Calculated properties

HSE06-D3(BJ)//r2SCAN+rVV10 run on bare 4H-SiC(11-20) surface, etch step Cl2(g) → 2 Cl (each on 1 Si) (Cl2 breaking its Cl-Cl bond), cell area 1.07 nm² (remark: not checked against measurements; the path was followed in a higher electronic state) finished: reaction energy referenced to the separated reactants = -4.27 eV
PBEsol run on a single Ti adatom on β-Si3N4(10-10) with 4.5 NH2 and 4.5 NH per nm², unreacted with the surface (remark: the same calculation in r2SCAN+rVV10 missed its lab check; may include a change of the surface itself) finished: adatom adsorption energy vs. free atom, sign chosen so that positive means bound = 1.83 eV
HSE06 run on zinc-blende indium phosphide in F-43m, cubic, phosphorus–magnesium defect pair (PIn–MgIn), charge 0, spin 1/2, about C1 symmetry, nucleus: In with 4 P at 2.55 to 2.60 Å, 6.38 Å from the atom with the most spin (remark: rough, as it's sensitive to the k-mesh; the isotropic part lacks core polarization) finished: principal ¹¹⁵In hyperfine coupling constant of smallest magnitude = 75.3 MHz, A(¹¹⁵In) principal value (second largest in magnitude) = 77.2 MHz, ¹¹⁵In HFC tensor principal value of greatest magnitude = 88.7 MHz
LAK on r2SCAN geometries run on amorphous In-Zn oxide (In:Zn = 1:5), O atom (bonded to 4 Zn; 2.93 Å from the defect) at an O vacancy holding one H (charge +1; as H on metal; the missing O was bonded to 4 Zn; nearest metals Zn at 1.9 Å, Zn at 2.0 Å, Zn at 2.1 Å, Zn at 2.1 Å and Zn at 3.5 Å) (remark: such values missed their lab check; a learned potential made the glass) finished: NQCC C_Q for ¹⁷O = 1.09 MHz
RPBE//rev-vdW-DF2 run on CHCH(CH)O adsorbed on Ir(100) (remark: the same calculation in rev-vdW-DF2 missed its lab check) finished: ΔE_f (vs. CH4(g), H2O(g), H2(g)) = 4.42 eV
r2SCAN+rVV10 on rev-vdW-DF2 geometries run on clean α-Al2O3(0001) surface, ordered monolayer of the carboxylic acid C7HF5O2 (R-COOH → RCOO* + H*, R = pentafluorophenyl, H* on a surface anion), 2-molecule cell, 2.04 molecules/nm² (remark: not checked against measurements; a surface atom has sunk, which raises the work function, and another form may be as low) finished: energy of reaction per attached molecule starting from the unfunctionalised substrate and the gas (negative if downhill) = -3.13 eV
optB88-vdW//rev-vdW-DF2 run on reaction Sc(CH3C(O)CHC(CH2)O)(acac)* → Sc(acac)* + CH3C(O)CHC(CH2)O* on Sc/Si-terminated ScSi(010) (axes c < a < b), acac: acetylacetonate (remark: the same calculation in rev-vdW-DF2 missed its lab check; only an estimate, as no saddle converged) finished: activation energy (E_a) relative to the adsorbed reactant state = 2.20 eV
r2SCAN run on amorphous indium-gallium oxide (1:1 In:Ga), In atom (bonded to 6 O; 3.52 Å from the defect) at an O vacancy holding one H (charge +1; as H on metal; the missing O was bonded to 3 In and 1 Ga; nearest metals In at 2.0 Å, In at 2.1 Å, Ga at 2.4 Å, In at 2.6 Å and In at 3.8 Å) (remark: not checked against measurements; a learned potential made the glass; without the cell's charged background, about 0.2 eV higher per unit of positive charge; with the core hole its sign may differ) finished: initial-state In 1s core-level binding energy shift relative to the In average in the defect-free film = 0.03 eV, initial-state In 1s core-level shift (CLS) from the same atom's binding energy in the pristine structure = 0.06 eV
rev-vdW-DF2 run on unmodified gold (111), ordered monolayer of the alcohol C8H18O (R-OH → RO* + ½ H2, R = octyl), 2-molecule cell, 5.49 molecules/nm² (remark: this kind of calculation missed its lab check; without the herringbone reconstruction) finished: film thickness from the topmost atom of the uncoated substrate to the topmost atom of the monolayer, ignoring hydrogen = 10.8 angstrom
PBEsol on HSE06 geometries run on HfZrO4 in Pc, N on O's site next to W on Hf's site, polar orthorhombic phase, Hf and Zr in alternate (001) planes, charge 0, spin 1/2, on the O site with 2 Hf and 1 Zr at a mean 2.11 Å, about C1 symmetry, nucleus: O with 1 W at 2.09 Å, 2 Zr at 2.14 to 2.28 Å and 1 Hf at 2.38 Å, 2.09 Å from the atom with the most spin finished: isotropic hyperfine parameter a for ¹⁷O = -0.62 MHz, uniaxial hyperfine constant b of the oxygen-17 nucleus (A∥ = a + 2b) = -3.95 MHz, electric quadrupole interaction constant eQV_zz/h of O-17 = -2.09 MHz, net spin within the atom's Voronoi cell = 0.033 electrons
PBEsol run on α-cristobalite SiO2(101) surface with 4.9 single silanol groups per nm², band of the Si-O stretch of OH bonded to Hf and Si (one mode per cell) at the reacting site after the step O-Hf(OMe)3* + H2S → O-Hf(OMe)2(SH)* + MeOH (earlier: Hf(OMe)4 monomer binds at O-H and loses OMe as MeOH), simulation cell of 1.6 nm² (remark: not checked against measurements; the product may have lower forms; less sure, as it couples to atoms that were held) finished: IR band intensity per simulation cell (electric field along the surface normal) = 31 km/mol
HSE06 on r2SCAN geometries run on amorphous In-Ga-Zn oxide (In:Ga:Zn = 2:1:1), In atom (bonded to 6 O; 3.96 Å from the defect) at interstitial H (charge +1; as a hydroxyl; nearest metals Zn at 2.5 Å, In at 2.6 Å, Zn at 2.7 Å, Ga at 2.9 Å and Zn at 2.9 Å) (remark: such values missed their lab check, which had only other elements; a learned potential made the glass; includes a lasting rearrangement of the glass) finished: QCC C_Q for In-115 = 39 MHz
RPBE on rescaled r2SCAN geometries run on tetragonal molybdenum disilicide (MoSi2) in I4/mmm, tetragonal, isolated 1.19 nm thick (101) slab, slab of 12 atomic layers cleaved to leave Si 0.99 Å above the underlying Mo plane on each face, upper face carrying an ordered array of 7.4 N adatoms per nm² (remark: this method missed its lab check on elements' work functions; partly reconstructed from the ideal cut) finished: mean work function φ (upper and lower surfaces) = 4.82 eV
optB88-vdW//rev-vdW-DF2 run on the reaction AlH* → Al* + H* on Al/Cu-terminated η2-CuAl(001) (axes b < c < a) (remark: this method puts whole depositions too far uphill) finished: reaction energy at infinite separation of the adsorbed species = 0.14 eV
r2SCAN run on N-for-Si substitution near the Si3N4/Si(001) interface, depth in Si = 2.1 Å, relative to interface 1 (remark: one site in one model; one charge is only metastable; includes a wider rearrangement of the stack; the same calculation in HSE06 missed its lab check) finished: energy of the -1/-2 charge transition level above the valence-band maximum of silicon = 0.83 eV
r2SCAN+rVV10 run on Mg-Ti co-doped wurtzite AlN with 16.7% Mg and 16.7% Ti on the cation sites, (0001) thin film, in-plane biaxial strain +1%, one Al32Mg8Ti8N48 quasirandom supercell, homogeneous ferroelectric switching along the path through the planar h-BN-like configuration finished: V‡ per cation site = 19.55 Å^3, c/a ratio at the saddle point = 1.355, theoretical band-gap energy (at the transition state) = 0.64 eV
HSE06 run on rutile TiO2 in P42/mnm, Mo on Ti's site, charge 0, spin 1, about C2h symmetry, nucleus: O with 2 Ti at 1.89 to 1.95 Å and 1 Mo at 2.05 Å, 2.05 Å from the atom with the most spin, mean of 2 alike finished: isotropic hyperfine parameter a for ¹⁷O = 1.82 MHz, uniaxial hyperfine constant b of the oxygen-17 nucleus (A∥ = a + 2b) = 2.32 MHz, net spin within the atom's Voronoi cell = 0.068 electrons, net p-electron spin within the atom's projector augmented-wave sphere = 0.021 electrons
G0W0@ωB97X-D3(BJ)//ωB97X-D3(BJ) run on gaseous Ru(chd)(CO), name: carbonyl(1,3-cyclohexadiene)ruthenium (remark: not checked against measurements) finished: binding energy of occupied level 13, counted from the highest, with levels of like energy grouped = 15.5 eV, binding energy of occupied level 14, counted from the highest, with levels of like energy grouped = 16.5 eV, binding energy of occupied level 15, counted from the highest, with levels of like energy grouped = 17.1 eV, binding energy of occupied level 16, counted from the highest, with levels of like energy grouped = 17.8 eV, binding energy of occupied level 17, counted from the highest, with levels of like energy grouped = 19.7 eV, binding energy of occupied level 18, counted from the highest, with levels of like energy grouped = 23.1 eV
DD-RSH-CAM run on monoclinic ordered Ga0.125Al0.875N in Cm, monoclinic, palladium at the aluminum position (PdAl), ordered alloy, Wyckoff position 2a, coordinated by 4 N at an average distance of 1.90 Å finished: full width at half maximum of the emission band at 300 K for electron capture at charge 0 = 0.55 eV
LC-ωPBE-D3(BJ)/SMD//B3LYP-D4 run on wet-etch step in which aqueous HF2⁻ breaks the Sc-N bond of the ScN cluster model Sc(OH)2(H2O)-NHSc(OH)2(H2O), explicit solvation by 3 further H2O, 1 mol dm⁻³ etchant, mechanism in which the metal first coordinates the new ligand (remark: this method missed its lab check; the metal has fewer neighbors than in many solids, so may react far more easily than its film; the metal may hold too few waters; ωB97M-V's barriers on metals are below measured ones; forms with a further bridge, which can be much lower, were left out) finished: free energy of activation ΔG_act (25 °C, max. rise from reactants or any prior minimum) = 45.3 kJ/mol, common logarithm of the transition-state theory (TST) rate per bond per second in 1 molar etchant at 25 °C = 4.9
r2SCAN + Landauer transport run on Ag at the Σ7 (321)[-111] symmetric tilt grain boundary in fcc Rh, substituting for Rh, 3.7 solute atoms per nm² (remark: this method missed its lab check on pure metals' clean boundaries; the solute changed the boundary's structure; may not be converged) finished: ΔRA relative to the clean boundary = -0.010 fΩ m², areal resistance = 0.493 fΩ m², average electron reflection coefficient = 53.2 %, Landauer G/A = 1.080 ×10¹⁵ S/m²
PBEsol run on cubic triniobium aluminide (Nb3Al) in Pm-3n, cubic, antisite mixing between the sublattices, chemical long-range order 0.75 on a scale from 0 for random to 1 for ordered finished: RMS atomic displacement from lattice sites = 0.05 angstrom, largest principal strain against the equal-volume perfect lattice in any cell, good to 2 points = 0.3 %
rev-vdW-DF2 run on reaction Ni(CH2CHCH2)(Cp)* → Ni(CH2CHCH)(Cp)* + H* on Ni/Si-terminated NiSi(111) precovered with 4.3 I per nm², A = 1.16 nm² (remark: this method missed its lab check on clean surfaces' barriers; the layer rearranges into a higher form than its reference, and a lower one may exist) finished: activation energy (E_a) relative to the adsorbed reactant state = 1.05 eV
HSE06 ΔSCF run on GaN with SiO2 films on its polar faces, O atom (bonded to 1 H at 0.97 Å, 1 Si at 1.70 Å and 1 Ga at 1.94 Å; bonded to the added H; 1.1 Å into the amorphous SiO2 from the interface at the Ga face (0001) of GaN) at an O vacancy with added H (charge +3; 1.6 Å into the amorphous SiO2 from the interface at the Ga face (0001) of GaN) in a stack (remark: atoms' shifts narrowly missed their lab check; one small model of the interface; atoms move off their sites; the passivant doesn't stay bonded at the defect) finished: defect-induced shift in the O 1s binding energy of the same atom = 4.64 eV
r2SCAN+rVV10 with HSE06 band edges + a hydrogenic model with r2SCAN's band mass run on tetragonal ordered Mg0.5Zn0.5Se in P-4m2, tetragonal, iodine at the selenium position (ISe), ordered alloy (remark: the host's gap may be too narrow; this method missed its lab check) finished: ε(+/0) − E_v = 2.90 eV, E_c − ε(+/0) = 0.04 eV
r2SCAN+rVV10 run on perovskite SrHfO3 with 2 Bi for Sr and 1 Sr vacancy in 8 formula units, lowest arrangement found, stress-free, space group Pm, pseudocubic axes a ≤ b ≤ c (remark: this method missed its lab check; the cell is polar, so this may be a frozen ferroelectric's response) finished: frequency of the soft mode polarized along a = 63 cm-1, wavenumber of the soft transverse optical phonon polarised along b = 202 cm-1, soft-mode frequency (E ∥ c) = 57 cm-1, fraction of the a-axis ionic permittivity due to the soft mode = 0.18, fraction of the b-axis ionic permittivity due to the soft mode = 0.09, soft-mode fraction of the ionic dielectric constant along c = 0.18
optB88-vdW//rev-vdW-DF2 run on dissociation of Mo(NH3)Br3* into MoBr3* and NH3* on Mo/N-terminated β-Mo2N(001) (remark: the same calculation in rev-vdW-DF2 missed its lab check; the barrier may be far too high, as the path may not begin at the reactant's lowest pose; a reactant or product has no intact minimum; further bonds break past the saddle) finished: activation energy (E_a) relative to the adsorbed reactant state = 0.53 eV
HSE06 on r2SCAN+rVV10 geometries run on unsupported 6-cation-layer (010) slab cleaved from ferroelectric o-HfO2 (Pca21), polar direction c, surface excess of 2 O per 26 Å² on each side, as peroxo species (remark: not checked against measurements; the bare film is only metastable) finished: reaction energy per O added to the bare film as a peroxide from O2 (negative if favourable) = 0.285 eV, Δ(E_vac − E_VBM) relative to the bare film (bulk VBM, mean of the two faces) = 1.15 eV
r2SCAN run on zinc-blende AlAs in F-43m, C on As's site next to Si on Al's site, charge 0, C3v symmetry, local vibrational mode: the 4th highest of 5 found about its light atoms, 2-fold degenerate, in a phonon gap (remark: its lab check passed, but had no case like this; further local modes may be missing) finished: isotopic shift Δν in the harmonic approximation (³⁰Si relative to ²⁸Si at the Si atom of the defect) = -0.6 cm-1, harmonic vibrational frequency shift on substituting ¹³C for the defect's ¹²C = -1.0 cm-1
transition-state theory with Eckart tunneling on PBE0-D3(BJ)//ωB97X-D3(BJ) run on gas-phase reaction Ru(cyclo[CHCHCHCHN])(EtCp) + Si(OH)3(Si(OH)3) → Ru(Si(OH)3)(EtCp) + Si(OH)3(cyclo[NCHCHCHCH]), second reactant: a molecular model of an oxygen vacancy, which is an Si-Si bond; surface modeled: silica (remark: not checked against measurements; in ωB97M-V at 300 °C it's limited by the products' separation, so only an upper bound; the new group bends back onto the metal, which a surface may not allow; another of the model's groups binds in the highest saddle, which may lie too low) finished: log10 rate constant (cm3 molecule-1 s-1, 100 °C, high-P limit) = -28.9, log10 rate constant (cm3 molecule-1 s-1, 200 °C, high-P limit) = -24.6, log10 rate constant (cm3 molecule-1 s-1, 300 °C, high-P limit) = -21.8, log10 rate constant (cm3 molecule-1 s-1, 400 °C, high-P limit) = -20.2
r2SCAN on HSE06 geometries run on monoclinic ZrO2 in P21/c, Si on Zr's site next to a vacancy of O, charge +1, spin 1/2, on the O site with 3 Zr at a mean 2.09 Å, about C1 symmetry, nucleus: Zr with 6 O at 2.04 to 2.35 Å, 3.82 Å from the atom with the most spin (remark: not checked against measurements; this charge is never the stable one) finished: ⁹¹Zr quadrupole coupling constant C_Q = -59.8 MHz
PBEsol on r2SCAN+rVV10 geometries run on (001)-oriented polar orthorhombic Hf0.5Zr0.5O2 (space group Pca2_1) between short-circuited oxygen-terminated RuO2(100) electrodes, 10 cation planes thick, ordered alloy, rutile RuO2 strained to fit the film, abrupt single-domain model, polarization counted from cubic fluorite (remark: the same calculation in r2SCAN+rVV10 missed its lab check; sensitive to spin; includes any change in the interface's bonding) finished: switching-induced shift of the electron injection barrier (P away from minus toward the electrode) = 1.47 eV